Computed values

Calculations on a monoclinic BaS₂Sn(010) slab (space group P2₁/c, no. 14) (6.0 Å slab) with DFT (PBEsol) yield a surface energy σ of 0.23 J m-2.

Calculations on a two-dimensional (2D) nanosheet of rhombohedral ordered In₀.₅Ga₀.₅S (space group R3m, no. 160) (thickness 1 layer) with r2SCAN+D3(BJ) (remark: doubtful) yield an IP of 6.48 eV.

Calculations on a tetragonal CuO(101) slab (space group P4₂/mmc, no. 131) (10.1 Å slab) with DFT (PBE) yield an average DOS within approximately ±0.2 eV of the Fermi level of 0.608 states/eV per atom.

With DFT (PBE), we obtain for a rhombohedral ordered Ga₀.₆Al₀.₄P(112̄0) slab (space group R3m, no. 160) (5.8 Å slab) a mean NN distance of 2.357 Å, a film thickness (nucleus to nucleus) of 4.316 Å and a minimum distance between any two atoms of 2.331 Å.

With DFT (PBEsol), we obtain for O on the N site (next to 2 In and 4 Sc) in monoclinic ordered Sc₀.₈In₀.₂N (space group C2/m, no. 12) (substituted fraction x = 1/15) a calculated largest energy gap near the Fermi level of 0.749 eV and a calculated energy of the lowest unoccupied state relative to the highest occupied state of 0.000 eV.

Calculations on the neutral Hf vacancy in cubic GeHf₃O₈ (space group P4̄3m, no. 215) (periodic cell with 24 atoms) with DFT (PBE) yield a total spin moment m_s of the cell of 4 μB and a largest local spin magnetic moment μ_spin of 0.483 μB.

With DFT (PBEsol), we obtain for In3GaAs4 (space group Amm2) a mean atomic volume of 26.8 Å³/atom.

With MACE-MPA-0+D3(BJ) (machine-learned potential), we obtain for monoclinic AsB₂In₂P₃ (space group Pm, no. 6) a heat of formation of 0.15 eV per atom.